First-principles data

CuSiAsS (space group R3m, No. 160) was studied in r²SCAN+rVV10, where its D_calc equals 4.38 g/cc, its ΔE vs. competing phases equals -22 meV/atom and its crystal binding energy relative to isolated atoms equals 4.13 eV per atom. Within r2SCAN, In4AsP3 (space group I-42m) is found to have a D_calc of 4.93 g/cc, a ΔE vs. competing phases of 3 meV/atom and a crystal binding energy relative to isolated atoms of 3.21 eV per atom. Within r2SCAN, Ca3Sn (space group Pm-3m, No. 221) is found to have a D_calc of 3.18 g/cc, a ΔE vs. competing phases of 53 meV/atom, a crystal binding energy relative to isolated atoms of 2.90 eV per atom and a density of states at the Fermi level of 0.09 per eV per atom. PrPt8P2 (space group C2/m) was studied in r2SCAN, where its D_calc equals 16.18 g/cc, its ΔE vs. competing phases equals -9 meV/atom and its density of states at the Fermi level equals 0.39 per eV per atom. Within r2SCAN, AlB2-type NbB2 is found to have a D_calc of 6.86 g/cc, a ΔE vs. competing phases of 2 meV/atom, a crystal binding energy relative to isolated atoms of 7.00 eV per atom and a density of states at the Fermi level of 0.33 per eV per atom. Measurements on it find a density of 6.98 g/cm³ (hexagonal) and a cohesive energy of 480.3 kcal/mol, or 6.943 eV per atom (derived from formation enthalpy at 298 K). Within r2SCAN, La2O2(O2) (space group C2/m, No. 12) is found to have a D_calc of 6.10 g/cc, a ΔE vs. competing phases of -67 meV/atom and a crystal binding energy relative to isolated atoms of 6.35 eV per atom. Within r²SCAN+rVV10, In6WO12 (space group R-3) is found to have a D_calc of 7.62 g/cc, a ΔE vs. competing phases of 4 meV/atom and a crystal binding energy relative to isolated atoms of 5.05 eV per atom. Within r²SCAN+U+rVV10, Ca2(O2)3 (space group C2/m) is found to have a D_calc of 2.77 g/cc and a ΔE vs. competing phases of 202 meV/atom. Within r2SCAN, Co5Ga6 (space group Immm, No. 71) is found to have a D_calc of 8.68 g/cc, a ΔE vs. competing phases of 11 meV/atom, a crystal binding energy relative to isolated atoms of 3.88 eV per atom and a density of states at the Fermi level of 0.40 per eV per atom. Within r2SCAN, Sr2ZnAl (space group Amm2, No. 38) is found to have a D_calc of 3.43 g/cc, a ΔE vs. competing phases of 32 meV/atom, a crystal binding energy relative to isolated atoms of 2.36 eV per atom and a density of states at the Fermi level of 0.73 per eV per atom. Within r2SCAN, Sr2SeS (space group R-3m) is found to have a D_calc of 4.07 g/cc, a ΔE vs. competing phases of 6 meV/atom and a crystal binding energy relative to isolated atoms of 4.68 eV per atom. SrZn2N2 (space group P-3m1, No. 164) was studied in r2SCAN, where its D_calc equals 6.10 g/cc, its ΔE vs. competing phases equals -5 meV/atom and its crystal binding energy relative to isolated atoms equals 3.29 eV per atom. Within r2SCAN, HfTa2N (space group P4/nmm, No. 129) is found to have a D_calc of 15.23 g/cc, a ΔE vs. competing phases of 54 meV/atom, a crystal binding energy relative to isolated atoms of 7.68 eV per atom and a density of states at the Fermi level of 0.58 per eV per atom. Mg2ZnN2 (space group I4/mmm) was studied in r2SCAN, where its D_calc equals 2.97 g/cc, its ΔE vs. competing phases equals -17 meV/atom and its crystal binding energy relative to isolated atoms equals 3.57 eV per atom. Within r2SCAN, zircon-type ScVO4 is found to have a D_calc of 3.78 g/cc, a ΔE vs. competing phases of -55 meV/atom and a crystal binding energy relative to isolated atoms of 6.48 eV per atom. As measured, it has a density of 3600 kg/m³. Within r2SCAN, TaMn2Pt9 (space group P4/mmm) is found to have a D_calc of 18.61 g/cc, a ΔE vs. competing phases of 16 meV/atom, a crystal binding energy relative to isolated atoms of 6.08 eV per atom and a density of states at the Fermi level of 0.71 per eV per atom.